Computed values

According to DFT (r2SCAN), Sn substituting for Ni at the Σ9 (221)[1-10] symmetric tilt grain boundary in CsCl-type NiAl (one solute atom per 0.74 nm²) (remark: not checked against measurements; the cut leaves faces that lie above the crystal's plain ones) has a Δ(2γ_int) per solute atom in the Rice-Wang model, solute at its most stable site on either fracture surface (negative = embrittling) of -2.93 eV, a change in ideal work of separation per area, solute in its most stable free-surface site on either side of -0.64 J/m^2 and a segregation energy at the free surface for the solute in its preferred site on either fracture surface, zero at a substitutional site in bulk NiAl (negative = segregates) of -4.88 eV.